Formula & Symmetry & Case & Theory & Remark & Result \\
\hline
VTaCSe2 & P3m1 & - & MS-PBEl & doubtful: it includes the strain energy of another functional's geometry & formation energy -0.68 eV/atom \\
TiBi$_2$(010) surface & Fddd, No. 70 & 5.1 Å thick film & HSE06 & - & density of states within about 0.2 eV of the Fermi level 0.489 states/eV per atom \\
Cu$_4$ZnAl$_3$ & Pmma, No. 51 & Al-site Sn (SnAl) (site 1 of 3), sublattice concentration 1/12 & HSE06 & doubtful & substitution energy 1.27 eV \\
In2AlN3 & P63mc & neutral Al vacancy, 48-atom cell, from the pure elements & r2SCAN & - & formation energy 8.01 eV \\
Ba4N2F & R-3m & O substituting for N, 1 in 8 & HSE06 & - & substitution energy -3.51 eV \\
MgAg2GeO4 & I-4 & (100) surface, 12.5 Å film & LDA & - & electron affinity 5.95 eV \\
Zn$_6$S$_5$Se & P31m, No. 157 & neutral Zn vacancy (VZn) (site 3 of 3), 36 atoms per supercell & LDA & - & calculated widest gap near the Fermi level 1.864 eV; calculated gap between filled and empty levels 0.000 eV \\
Sr$_2$CN$_2$ClBr & Cm, No. 8 & - & SevenNet-0 (machine-learned potential) & - & formation energy -1.59 eV/atom \\
CuAl2-type CuIn$_2$ & - & - & PET-MAD-S 1.6 (machine-learned potential) & - & elastic constant C44 11.59 GPa; Poisson's ratio (Hill average) 0.377; longitudinal speed of sound in a polycrystal 3.311 km/s; transverse speed of sound in a polycrystal 1.473 km/s; elastic Debye temperature 184.2 K \\
Mg$_4$IrCu(110) surface & P4/mmm, No. 123 & 9.1 Å thick film & r2SCAN-L & - & calculated band gap 0.00 eV \\
Ge4SeS3 & Cm & - & rev-vdW-DF2 & - & volume 24.1 Å³/atom \\
CuSn2 & Pnma & (100) surface, 10.7 Å film & HSEsol & - & calculated band gap 0.00 eV \\